DFT results

K2Li3Br5 (C2/m), (010) surface, 6.3 Å film; r2SCAN+D4; VBM depth below vacuum 6.09 eV
(100)-oriented Zn₂Co₅Fe surface (I4/mmm, No. 139), 9.8 Å film; DFT-PBEsol; work function 4.95 eV
Zn₂HgSTe₂ (P3m1, No. 156), substitutional Cu impurity at the Zn site (next to 4 Te), 1 in 8; DFT-PBEsol; calculated energy separation between the highest filled and lowest empty states 0.000 eV
body-centered cubic Ta, substitutional Y dopant, 1 in 32; SOGGA; density of states N(E) averaged over approximately EF ± 0.4 eV 1.280 states/eV per atom
Np₂SO (P4/mmm, No. 123); DFT-PBEsol; density of states N(E) averaged over approximately EF ± 0.4 eV 2.304 states/eV per atom; near-EF spin polarization 72.54 %; isotropic shear modulus μ (Hill approximation) 78.88 GPa; E_VRH 197.9 GPa; maximum site-projected spin moment 3.118 Bohr magnetons; enthalpy of mixing ΔH_mix from the Fm-3m end members NpS and NpO 205.7 meV/atom
(010)-oriented Ge₃O₄ surface (Pbam, No. 55), 20.9 Å film; r2SCAN+rVV10; electron affinity 3.97 eV
SnCo₈Ta₃ (R3m, No. 160); PET-OMat-S (machine-learned potential); highest phonon frequency at q = 0 for the cell used in the calculation 365.3 cm⁻¹
Ti4Pt4Ge3Si (Cm), neutral Pt-on-Ge antisite (site 1 of 3), 36-atom cell; DFT-r2SCAN (remark: doubtful); calculated largest gap near EF 0.534 eV
Ga₂ZnTi₅ (C2/m, No. 12), substitutional Hg impurity at the Zn site, 1 in 4; DFT-r2SCAN; energy of substitution 0.14 eV
wolframite-type MoMgO₄ (P2/c, No. 13); SevenNet-0 (machine-learned potential); isotropic shear modulus μ (Hill approximation) 39.79 GPa; E_VRH 107.5 GPa; Poisson's ratio νH in the Hill approximation 0.350
Al₂CuAgSe₄ (I-42m, No. 121); DFT-HSE06; calculated largest gap near EF 1.785 eV; calculated energy separation between the highest filled and lowest empty states 1.785 eV
AlMg₃Sr₄ (P4/mmm, No. 123), neutral Mg monovacancy (8-fold site), 32-atom cell, from the pure elements; DFT-HSE06 (remark: doubtful: it includes the strain energy of another functional's geometry); energy of formation 0.52 eV
LuBiO3 (Pnma); DFT-HSE06; unit-cell edge length a 6.142 Å; b-axis lattice constant 8.288 Å; lattice parameter c 5.683 Å
Al₂MnGe (Cmcm, No. 63); DFT-PBEsol; atomic volume 14.4 Å^3/atom
NaCl-type ThGe, substitutional In impurity at the Ge site, 1 in 16; TASK; density of states N(E) averaged over approximately EF ± 0.4 eV 0.350 states/eV per atom
(001)-oriented Co₆Ti₅Sc surface (Immm, No. 71), 6.3 Å film; DFT-PBEsol (remark: doubtful); density of states N(E) averaged over approximately EF ± 0.2 eV 0.820 states/eV per atom
Ni₈Ca (I4/mmm, No. 139); DFT-PBEsol; density of states N(E) averaged over approximately EF ± 0.4 eV 1.556 states/eV per atom; near-EF spin polarization -54.29 %; maximum site-projected spin moment 0.535 Bohr magnetons
Hg₂SiTe₄ (I-4, No. 82), substitutional Ga impurity at the Si site, 1 in 5; DFT-r2SCAN; unit-cell edge length a 6.140 Å; lattice parameter c 12.26 Å; doped-site bond distance d_avg, averaged over the 4 nearest neighbours 2.630 Å; volumetric strain based on volume per atom -0.048 %
(11-20)-oriented InNbS₂ surface (P-6m2, No. 187), 8.2 Å film; DFT-r2SCAN; work function 4.14 eV
TiNbNi (Ima2); DFT-PBEsol (remark: without LO-TO splitting); ω_max(Γ) 329 cm⁻¹
(11-20)-oriented Y₃Sb₂Se surface (P-3m1, No. 164), 4.2 Å film; N12; density of states N(E) averaged over approximately EF ± 0.2 eV 0.519 states/eV per atom
(100)-oriented Al₂MoTi surface (Imm2, No. 44), 12.2 Å film; WC (remark: doubtful: it includes the strain energy of another functional's geometry); E_surf 2.29 J/m²
SnAuYCa (F-43m, No. 216), substitutional Zr impurity at the Ca site, 25% Zr; WC; density of states N(E) averaged over approximately EF ± 0.4 eV 0.610 states/eV per atom
LuLa₃Te₂SeS (Pm, No. 6); DFT-r2SCAN; bulk elastic modulus 68 GPa